| Formula | Space group | Method | Result | experimental value |
|---|---|---|---|---|
| rhombohedral FeAu2RhO4 | R-3m | r²SCAN+U | calculated density 10.15 g/cc | - |
| rhombohedral MgGeSe2 | R-3m | r2SCAN | calculated density 4.87 g/cc; energy above the convex hull of competing phases 118 meV per atom; cohesive energy 3.41 eV/atom | - |
| tetragonal AcMg2Ag4 | I4/mmm | r2SCAN | calculated density 7.74 g/cc; energy above the convex hull of competing phases -10 meV per atom; cohesive energy 2.90 eV/atom; N(E_F) 0.49 per eV per atom | - |
| tetragonal Sn2GeSi | I-42d | r2SCAN | calculated density 5.02 g/cc; energy above the convex hull of competing phases 91 meV per atom; cohesive energy 3.68 eV/atom | - |
| trigonal CaMgScN2 | P3m1 | r2SCAN | calculated density 2.90 g/cc; energy above the convex hull of competing phases 125 meV per atom; cohesive energy 4.74 eV/atom; N(E_F) 0.14 per eV per atom | - |
| rhombohedral Mg5Al6O14 | R3 | r2SCAN | calculated density 3.66 g/cc; energy above the convex hull of competing phases 108 meV per atom; cohesive energy 5.90 eV/atom | - |
| 1T-Nb2CS2 | P-3m1 | vdW-DF-cx | calculated density 5.53 g/cc; energy above the convex hull of competing phases 8 meV per atom; N(E_F) 0.26 per eV per atom | - |
| cubic PtSiS | P2_13 | r2SCAN | calculated density 8.65 g/cc; energy above the convex hull of competing phases 37 meV per atom | - |
| cubic GeTe | P2_13 | r²SCAN+rVV10 | calculated density 6.09 g/cc; energy above the convex hull of competing phases 44 meV per atom; cohesive energy 3.29 eV/atom | GeTe (R3m): cohesive energy 589 kJ/mol (heats of formation); GeTe (rhombohedral, low-temperature, R3m): density 6.2 g/cm³ (experimental density) |
| rhombohedral Pb2HfSnO6 | R3 | r²SCAN+rVV10 | calculated density 8.16 g/cc; energy above the convex hull of competing phases 83 meV per atom; cohesive energy 5.53 eV/atom | - |
| cubic perovskite KFeF3 | - | r2SCAN | calculated density 3.65 g/cc; cohesive energy 4.31 eV/atom | - |
| tetragonal YAg3OBr3Cl | P4/nmm | r2SCAN | calculated density 5.78 g/cc; energy above the convex hull of competing phases 45 meV per atom; cohesive energy 3.72 eV/atom | - |
| Hf2TlC | R-3m | r2SCAN | calculated density 13.43 g/cc; cohesive energy 6.31 eV/atom; N(E_F) 0.238 per eV per atom | Hf2TlC (M2AX (211 MAX phase), P63/mmc): density 13.65 g/cm³ (theoretical density from lattice parameters) |
| KNaGdScS4 | P21/c | r2SCAN | calculated density 3.52 g/cc; energy above the convex hull of competing phases 22 meV per atom; cohesive energy 4.78 eV/atom | - |
| cubic PdP3 | Im-3 | r2SCAN | calculated density 4.84 g/cc; energy above the convex hull of competing phases 81 meV per atom; cohesive energy 3.86 eV/atom; N(E_F) 0.48 per eV per atom | density 5.787 g/cm³ (x-ray) |
| O3-NaVO2 | - | r²SCAN+U | calculated density 4.21 g/cc; energy above the convex hull of competing phases -51 meV per atom | - |